Formula  Space group  System  Functional  Remark  Result
CH3OH* dissociation into CH2OH* + H* on ScSi(010) (Sc/Si termination, c < a < b setting)  -  -  r2SCAN+rVV10//rev-vdW-DF2  the same calculation in rev-vdW-DF2 missed its lab check  activation energy from the adsorbed reactant 1.21 eV; E_TS − E(gas-phase reactant) 0.19 eV
TaI4–I bond-breaking step TaI5* → TaI4* + I* on Si-terminated TaSi2(10-12) with 6.5 CH3 nm⁻² preadsorbed  -  lateral cell area: 1.53 nm²  r2SCAN+rVV10//rev-vdW-DF2  the same calculation in rev-vdW-DF2 missed its lab check on clean surfaces' barriers; the surface itself rearranges; an adsorbed state may be short-lived  activation energy from the adsorbed reactant 0.20 eV
a-InGaZnO (In:Ga:Zn = 1:3:6)  -  O atom (bonded to 4 Zn; 3.63 Å from the defect) at an O vacancy with one H 3.7 Å away (charge -1; as H on metal; the missing O was bonded to 1 Ga and 3 Zn; the metals nearest to the vacant site are Ga at 1.3 Å, Ga at 1.7 Å, Zn at 2.3 Å, Zn at 3.3 Å and Zn at 3.4 Å)  r2SCAN  such values missed their lab check; a learned potential made the glass; metals trap two of the electrons, and in HSE06 such forms are almost never as stable as charge +1  ¹⁷O C_Q 2.28 MHz; EFG asymmetry parameter η 0.09
NiSi  Pnma  Ir migration by the vacancy mechanism, on Ni's site, paired with a vacancy of Ni, axes b < a < c, rich limits set by the pure elements or spontaneous vacancies, ignoring other compounds  PBEsol on r2SCAN geometries  the same calculation in r2SCAN missed its lab check; diffusion in real samples may be far faster  activation energy of diffusion with equilibrium vacancies, Ni-rich 4.80 eV; activation energy of diffusion with equilibrium vacancies, Si-rich 3.62 eV
NH adsorbed on the Ru(10-15) surface with 8.9 preadsorbed NH per nm²  -  lateral cell area: 1.35 nm²  RPBE//rev-vdW-DF2  the same calculation in rev-vdW-DF2 missed its lab check on clean surfaces; the layer rearranges into a higher form than its reference, and a lower one may exist  E_f (vs. NH3(g), H2(g)) 1.35 eV; ΔE_ads relative to the clean surface (positive = weaker adsorption) 1.56 eV
otherwise clean Si0.5Ge0.5(001)-2×1, strained to the lattice of Si (−2.0%)  -  reaction SbH* → Sb* + H* (decomposition of an adsorbed fragment; the group's H moves to a surface Si atom that is two bonds from its site) bridging the two atoms of one dimer (Si and Si), 2.36 nm² cell  RPBE//r2SCAN+rVV10  not checked against measurements; one random arrangement of the alloy  net energy change on reaction, ΔE -0.19 eV; ΔE to the best-site product found -0.14 eV
amorphous indium zinc oxide with an atomic In:Zn ratio of 5:1  -  In atom (bonded to 5 O; 2.27 Å from the defect) at an O vacancy holding two H (charge 0; as two H on metals; the missing O was bonded to 3 In; nearest metals In at 1.8 Å, In at 2.3 Å, In at 2.4 Å, In at 3.1 Å and In at 3.3 Å)  LAK on r2SCAN geometries  such values missed their lab check, which had only other elements; a learned potential made the glass  ¹¹⁵In quadrupolar coupling constant C_Q 291 MHz
Si-C bond of SiF3-CH2OH cleaved by water in aqueous solution (a cluster model of an as-made or plasma-treated low-k film)  -  competing associative path, not the lowest found, 3 extra explicit waters, pure water  DLPNO-CCSD(T)/CBS//B3LYP-D4 plus ωB97M-V/SMD solvation  this method missed its lab check  ΔG‡(25 °C, largest rise from reactants or any earlier minimum) 148.6 kJ mol⁻¹
beta-Si3N4  P63/m  Si on N's site next to interstitial H, on the N site with 3 Si neighbours at a mean 1.74 Å, net spin 1 μB at charge -1 and 0 μB at charge -2, in a metastable form at charge -1  HISS  one charge is never the lowest (negative U); the pair isn't bound at some charges; such values missed their lab check  reorganization energy in charge state -1, from the optimized geometry of charge state -2 1.15 eV; Huang–Rhys factor S for relaxation in charge state -1 from the geometry of charge state -2 34; effective vibrational energy ħΩ of the charge -1 state along the -1/-2 configuration coordinate 29 meV; reorganization energy in charge state -2, from the optimized geometry of charge state -1 1.49 eV; Huang–Rhys factor S for relaxation in charge state -2 from the geometry of charge state -1 38; effective vibrational energy ħΩ of the charge -2 state along the -1/-2 configuration coordinate 35 meV
amorphous In-Ga oxide (In:Ga = 1:2)  -  In atom (bonded to 5 O; 3.62 Å from the defect) at an O vacancy holding one H (charge +1; as H on metal; the missing O was bonded to 3 In and 1 Ga; nearest metals Ga at 1.9 Å, In at 2.1 Å, In at 2.3 Å, In at 2.7 Å and In at 3.6 Å)  r2SCAN  not checked against measurements; a learned potential made the glass; without the cell's charged background, about 0.2 eV higher per unit of positive charge; with the core hole its sign may differ  initial-state In 1s binding energy relative to the average for indium in the defect-free film 0.09 eV; In 1s binding energy shift without final-state effects, relative to the same atom in the absence of the defect 0.02 eV
Co monomer on bare NiAl(110)  -  -  r2SCAN+rVV10  this method missed its lab check on metal adatoms  adatom adsorption energy, E_ads = E(slab+atom) − E(slab) − E(atom) -3.650 eV
O dangling bond (backed by two Hf) near the interface of amorphous HfO2 on monolayer WSe2  -  1.2 Å into the amorphous HfO2 from interface 2, total charge 0, reaction: O-H + H′2 → O-H′ + HH′  HISS  one path at one site in one model; an end point may not be fully relaxed; more than one step, with one saddle converged; not checked against measurements  backward barrier 1.19 eV
AlTa2C  P63/mmc  magnesium diffusing by the vacancy mechanism, substituting for Al, as a complex with a vacant Al site  PBEsol on r2SCAN geometries  not checked against measurements; activation energies built on it missed their lab check  migration energy in the (001) plane 0.82 eV; E_saddle,max (solute hops) − E_min (solute–vacancy pair) 0.82 eV
bare Pt(111)  -  ordered monolayer of the phosphonic acid C2H7O3P (R-PO(OH)2 → RPO3H* + ½ H2, R = ethyl), 5 molecules per nm², 1 per cell  optB88-vdW on rev-vdW-DF2 geometries  not checked against measurements; includes a rearrangement of the surface  SAM formation energy per molecule vs the unfunctionalized surface and gas-phase precursor (negative if exothermic) -1.11 eV
luzonite Ga3AlAs4  P-43m  Be on Al's site, an ordered alloy  r2SCAN with HSE06 band edges  this method missed its lab check  highest thermodynamically stable charge state 0.00 e; lower limit of the stable charge states -1 e
V_O near the orthorhombic HfO2(100)/amorphous Al2O3 interface  -  3.9 Å into the amorphous Al2O3 from interface 2, at a site bonded to 3 Al, Fermi level at the VBM of orthorhombic HfO2, against O2 molecules  r2SCAN  one site in one model; a nearby site is lower; a lower state of another sort isn't counted; includes a wider rearrangement of the stack; not converged with the cell's size; a lower structure may be missing; not checked against measurements  ΔH_f (q = +2) 0.07 eV